| Compound | Symmetry | Theory | Result |
|---|---|---|---|
| RhTi6S12 | C2/m | r2SCAN meta-GGA | energy of formation -1.5 eV/atom |
| SrCoN | P42/mmc | r2SCAN meta-GGA | states at the Fermi level per eV per atom of its element (Sr 4d) 0.008; states at the Fermi level per eV per atom of its element (Co 3d) 0.15; states at the Fermi level per eV per atom of its element (N 2p) 0.004 |
| Au2GeTe2 | P21/c | r2SCAN+rVV10 | mean Bader charge (Au) -0.28 e; mean Bader charge (Ge) 0.53 e; mean Bader charge (Te) 0.01 e |
| Sr3P3O10Cl | Pnma | r2SCAN meta-GGA | distance to the next valence band 0.00 eV |
| Ir2LaP2 | P4/nmm | r2SCAN meta-GGA | permittivity at 633 nm (ε1) 8.8; permittivity at 633 nm (ε2) 16 |
| AlTi2 | P63/mmc | r2SCAN meta-GGA | shear modulus 75.6 GPa; Young's modulus 188 GPa; Poisson ratio 0.24; density 4.13 g/cm³; hydrostatic bulk modulus 122 GPa; universal anisotropy index 0.17 |
| Sn2NiTa6 | P-62m | r2SCAN meta-GGA | wavelength (dip in reflectance) 600 nm; reflectance (dip in reflectance) 51 % |
| C14H8F16I2N2 | P-1 | r2SCAN + SOC | valence spin splitting 0.00 meV; valence spin splitting coefficient α 0.00 eV Å; conduction spin splitting 0.00 meV; conduction spin splitting coefficient α 0.00 eV Å |